Simulation summary

* Ta<sub>3</sub>ZrNb<sub>2</sub>Sn<sub>2</sub> in Pmm2, orthorhombic: DFT (PBE) (remark: doubtful: it includes the strain energy of another functional's geometry) energy relative to the composition-weighted average of Ta<sub>3</sub>Nb<sub>3</sub>Sn<sub>2</sub> and Ta<sub>3</sub>Zr<sub>3</sub>Sn<sub>2</sub> in their Pmm2 forms 19.42 meV per atom
* Ta3Zr2NbSn2 in Pm: LAK (remark: doubtful: it includes the strain energy of another functional's geometry) energy relative to the composition-weighted average of Ta<sub>3</sub>Nb<sub>3</sub>Sn<sub>2</sub> and Ta<sub>3</sub>Zr<sub>3</sub>Sn<sub>2</sub> in their Pmm2 forms 14.76 meV per atom